formula, symmetry, system, method, result
Ca3Ni2Zn2Sb4, P-3m1, "Al_Zn defect, substituted fraction x = 1/6", r²SCAN, density of states within about 0.4 eV of the Fermi energy 0.446 states/eV per atom
Mg5Pd2Cu, Pbam, -, SG4, density of states within about 0.4 eV of the Fermi energy 0.336 states/eV per atom
BaRuIn3, Pm-3m, -, HSE12s, density of states within about 0.4 eV of the Fermi energy 0.477 states/eV per atom
CrZn6, I4/mmm, "Cd_Zn defect (site 1 of 2), substituted fraction x = 1/24", vdW-DF-cx, density of states within about 0.4 eV of the Fermi energy 0.438 states/eV per atom; spin polarization P close to the Fermi level -9.21 %; net spin magnetization integrated over the cell 0.672 μB; highest spin magnetic moment among all atomic sites 1.752 μB
La3Rh2PtSn3, P31m, "neutral Sn_Rh defect, simulation box of 27 atoms", BEEF-vdW, density of states within about 0.4 eV of the Fermi energy 0.414 states/eV per atom
Fe5Pt4Ni7, Pmmm, -, r²SCAN, density of states within about 0.4 eV of the Fermi energy 0.635 states/eV per atom; spin polarization P close to the Fermi level -58.89 %; highest spin magnetic moment among all atomic sites 3.372 μB
La4Si2Sb, I-42d, "Cu_Si defect, substituted fraction x = 1/8", r²SCAN, density of states within about 0.4 eV of the Fermi energy 0.716 states/eV per atom
MnFe5Co6, Immm, "neutral Mn_Co defect (next to 6 Fe and 2 Mn), simulation box of 24 atoms", HSE, density of states within about 0.4 eV of the Fermi energy 0.182 states/eV per atom; spin polarization P close to the Fermi level 33.71 %; net spin magnetization integrated over the cell 61.98 μB; highest spin magnetic moment among all atomic sites 3.916 μB
Cu2VS4, -, "P_S defect in a sheet, substituted fraction x = 1/16", HSE, density of states within about 0.4 eV of the Fermi energy 0.241 states/eV per atom
Sr2PdCuAs2, Amm2, -, r²SCAN, density of states within about 0.4 eV of the Fermi energy 0.292 states/eV per atom
Ni2As, Fm-3m, "Ga_As defect, 6.25% Ga doping", HISS, density of states within about 0.4 eV of the Fermi energy 0.562 states/eV per atom
Hf6IrSb2, P31m, -, rMGGAC, density of states within about 0.4 eV of the Fermi energy 0.528 states/eV per atom
Ti2SbS, R3m, -, HSE12, density of states within about 0.4 eV of the Fermi energy 0.449 states/eV per atom
Ge2Si5C, Cm, "B_Si defect (site 4 of 5), substituted fraction x = 1/30", r²SCAN+D3(BJ)-ATM+SOC, density of states within about 0.4 eV of the Fermi energy 0.093 states/eV per atom
Cu8GaAl2, P-1, "Au_Cu defect (site 3 of 4), substituted fraction x = 1/24", vdW-DF-C09, density of states within about 0.4 eV of the Fermi energy 0.260 states/eV per atom
Ti3SiN2, P6_3/mmc, "Sn_Si defect, substituted fraction x = 1/8", HISS, density of states within about 0.4 eV of the Fermi energy 0.276 states/eV per atom